Calculated properties

compound & symmetry & case & functional & remark & result \\
\hline
zincblende CdSe & F-43m & +2.4% biaxial strain parallel to (110) & Stillinger-Weber (force field) & - & ΔE vs. the undeformed cell 10.56 meV atom⁻¹; mean in-plane stress σ∥ (positive = tensile) 2.488 GPa \\
tetragonal Rh2BaGeAs & I4mm & +3% biaxial strain parallel to (001) & MACE-MPA-0 (machine-learned potential) & - & ΔE vs. the undeformed cell 12.69 meV atom⁻¹; mean in-plane stress σ∥ (positive = tensile) 2.963 GPa \\
orthorhombic AlGa2N2P & Imm2 & +0.8% biaxial strain parallel to (001) & PET-MAD-S 1.6 (machine-learned potential) & - & ΔE vs. the undeformed cell 1.112 meV atom⁻¹; mean in-plane stress σ∥ (positive = tensile) 1.546 GPa \\
rhombohedral ordered Sc0.25In0.5Al0.25N & R-3m & +3.6% (0001) biaxial strain, out-of-plane dimension fixed & LDA & - & ΔE vs. the undeformed cell 43.14 meV atom⁻¹; mean in-plane stress σ∥ (positive = tensile) 16.52 GPa \\
orthorhombic perovskite InBiO3 & Pna21 & -1.2% biaxial strain parallel to (001) & r2SCAN & - & ΔE vs. the undeformed cell 2.255 meV atom⁻¹; mean in-plane stress σ∥ (positive = tensile) -2.076 GPa \\
HfRhNiCu & Pmmm & +1.6% biaxial strain in the (001) plane & WC & doubtful & ΔE vs. the undeformed cell 6.261 meV atom⁻¹ \\
LaFBr2 & P63/mmc & +0.75% uniaxial strain along [11-20] & PET-MAD-S 1.6+D3(BJ) (machine-learned potential) & - & ΔE vs. the undeformed cell 0.338 meV atom⁻¹; uniaxial tensile stress (negative in compression) 0.561 GPa \\
monoclinic SiP & C2/m & [010] axis strained uniaxially by -1.5% & r²SCAN+D3(BJ) & - & ΔE vs. the undeformed cell 2.443 meV atom⁻¹; uniaxial tensile stress (negative in compression) -2.579 GPa \\
cubic GaCuC4N4 & P-43m & +1.5% uniaxial deformation along [111], cell otherwise fixed & r2SCAN & - & ΔE vs. the undeformed cell 0.866 meV atom⁻¹; uniaxial tensile stress (negative in compression) 0.944 GPa \\
tetragonal SnZnCu2S4 & I-4 & -2.4% biaxial strain parallel to (001) & PBEsol & - & ΔE vs. the undeformed cell 6.278 meV atom⁻¹; mean in-plane stress σ∥ (positive = tensile) -2.192 GPa \\
wurtzite ZnO & - & -1.2% biaxial strain parallel to (10-10) & r2SCAN & - & ΔE vs. the undeformed cell 1.968 meV atom⁻¹; mean in-plane stress σ∥ (positive = tensile) -2.218 GPa \\
monoclinic LaAg5Ba2Se5S & Cm & -1% biaxial strain parallel to (010) & PBEsol & - & ΔE vs. the undeformed cell 1.393 meV atom⁻¹; mean in-plane stress σ∥ (positive = tensile) -0.903 GPa \\
rhombohedral TlLi2AsI6 & R-3 & [0001] axis strained uniaxially by -1% & optB88-vdW & - & ΔE vs. the undeformed cell 0.109 meV atom⁻¹; uniaxial tensile stress (negative in compression) -0.106 GPa \\
SrAg2PbCl6 & R-3 & -0.75% uniaxial strain along [1-100] & PBEsol & - & ΔE vs. the undeformed cell 0.084 meV atom⁻¹; uniaxial tensile stress (negative in compression) -0.128 GPa \\
tetragonal ordered Cd0.5Zn0.5S & P-4m2 & [001] axis strained uniaxially by +0.8% & PBEsol & - & ΔE vs. the undeformed cell 0.152 meV atom⁻¹; uniaxial tensile stress (negative in compression) 0.345 GPa \\
trigonal Ga5InAs6 & P31m & [11-20] axis strained uniaxially by +1.5% & MACE-MPA-0 (machine-learned potential) & - & ΔE vs. the undeformed cell 1.298 meV atom⁻¹; uniaxial tensile stress (negative in compression) 1.129 GPa \\
InAlN2 & I-42d & -1.5% uniaxial strain along [001] & r2SCAN & - & ΔE vs. the undeformed cell 1.137 meV atom⁻¹; uniaxial tensile stress (negative in compression) -1.783 GPa \\
Si & Ia-3 & +1% biaxial strain in the (110) plane & SCC-DFTB (tight binding) & - & ΔE vs. the undeformed cell 2.154 meV atom⁻¹; mean in-plane stress σ∥ (positive = tensile) 1.873 GPa \\
MgTiIrGa & F-43m & +2% uniaxial strain along [111], other dimensions held & SevenNet-l3i5 (machine-learned potential) & - & ΔE vs. the undeformed cell 4.726 meV atom⁻¹; uniaxial tensile stress (negative in compression) 4.896 GPa \\
cubic Ni5Ta & F-43m & [111] axis strained uniaxially by -1.2% & PET-MAD-S 1.6 (machine-learned potential) & - & ΔE vs. the undeformed cell 1.678 meV atom⁻¹; uniaxial tensile stress (negative in compression) -3.912 GPa \\
orthorhombic ZnNa2SiS2Se2 & Fmm2 & +1.2% biaxial strain parallel to (010) & PET-OMAD-S (machine-learned potential) & - & ΔE vs. the undeformed cell 1.973 meV atom⁻¹; mean in-plane stress σ∥ (positive = tensile) 1.075 GPa \\
Hf3S3SeTe2 & P31m & +1.12% shear strain between [11-20] and [0001] & r²SCAN+D3(BJ) & - & ΔE vs. the undeformed cell 0.093 meV atom⁻¹; shear stress component 0.101 GPa \\
trigonal Nb2TiBaO8 & P-3m1 & +3% uniaxial deformation along [11-20], cell otherwise fixed & PET-OMat-S+D3(BJ) (machine-learned potential) & - & ΔE vs. the undeformed cell 6.270 meV atom⁻¹; uniaxial tensile stress (negative in compression) 3.814 GPa \\
alpha-Ga2O3 & R-3c & -2.4% biaxial strain in the (10-10) plane & SevenNet-0 (machine-learned potential) & - & ΔE vs. the undeformed cell 11.82 meV atom⁻¹; mean in-plane stress σ∥ (positive = tensile) -7.985 GPa \\